Computed values

## amorphous SiO2 surface with an OH density of 4.1 nm⁻², trimethoxy(phenyl)silane adsorbed, cell footprint 1.45 nm²
rev-vdW-DF2//r2SCAN+rVV10 results
remark: not checked against measurements; one patch of a glass that a learned potential made; the slab has a lower form
adsorption energy for molecular (undissociated) adsorption, negative if favorable: -1.38 eV